Simulation summary

B3LYP-D4/C-PCM predicts that the second intermediate in the aqueous cleavage of the Si-O bond of SiH-O at a corner of the cage Si4O6, whose other corners bear H (a cluster model of hydrogen silsesquioxane) by water (3 further explicit waters, in pure water, associative path; at this point: adduct) has a Si–O_LG distance (LG: leaving group) of 1.920 Å.

LAK on r²SCAN geometries gives an In atom (bonded to 5 O; 3.90 Å from the defect) at an O vacancy holding two H (charge 0; as two H on metals; the missing O was bonded to 1 In, 1 Ga and 2 Zn; nearest metals In at 1.9 Å, Ga at 2.0 Å, Zn at 2.1 Å, Zn at 2.2 Å and Zn at 3.6 Å) in amorphous oxide with a metal composition of In:Ga:Zn = 2:1:1 (remark: such values missed their lab check, which had only other elements; a learned potential made the glass) a ¹¹⁵In quadrupolar coupling constant C_Q of -284 MHz.

r²SCAN-D4//ωB97X-D3(BJ) gives the MoOCl + Cl⁻ channel of DEA to gaseous MoOCl2 (remark: not checked against measurements) a thermodynamic threshold energy at 0 K of 0.88 eV.

ωB97M-V//ωB97X-D3(BJ) gives the gas-phase dissociation Fe(OH)2⁺ → Fe(OH)⁺ + OH (remark: not checked against measurements) a D(0 K) of 2.93 eV.

r2SCAN meta-GGA gives interstitial N in C (Fd-3m) (in its lowest form at each charge) a relaxation volume ΔV_rel of the -1 charge state, Fermi energy at the valence band edge of 10.3 Å3, a relaxation volume in charge state -1 with the Fermi level at the conduction band minimum of 9.4 Å3, a minimum dE_f/dε over defect orientations for biaxial tensile strain in the (001) plane, q = -1, E_F at the VBM of -738 meV/%, an upper bound over defect orientations of the formation energy change per unit tensile biaxial strain in the (001) plane, charge -1, Fermi level at VBM of -72 meV/%, a strain derivative of the defect formation energy for uniaxial stress along [110] (tensile strain positive), charge state -1, E_F at the VBM, minimum over defect orientations of -364 meV/% and a maximum strain derivative of the defect formation energy over orientations, uniaxial tension along [110], charge state -1, Fermi level at the VBM of -13 meV/%.

G₀W₀@r²SCAN + r²SCAN relaxation energies predicts that a H interstitial in c-BN (remark: a charge may not be stable; the host's gap may be too narrow; not converged with the cell's size; not checked against measurements) has a trap level E_t − E_v (+/0) of 4.47 eV and a trap level E_t − E_v (0/−) of 4.48 eV.

B3LYP-D4/C-PCM predicts that the first intermediate of Si-N bond cleavage by HF2⁻ in the silicon nitride cluster model Si(OH)2F-NHSiH3 in aqueous solution (3 further explicit waters, etchant at 1 mol/L, associative path; at this point: adduct) has a Si–N_LG distance (LG: leaving group) of 1.728 Å.

r²SCAN+rVV10//rev-vdW-DF2 gives the reaction Mo((CH3)3CN)* → Mo(CH3C(CH2)(CH3)N)* + H* on Mo/N-terminated β-Mo2N(001) (remark: the same calculation in rev-vdW-DF2 missed its lab check; the program warned about an electronic state) an intrinsic activation energy of the surface step, from the adsorbed reactant of 0.92 eV.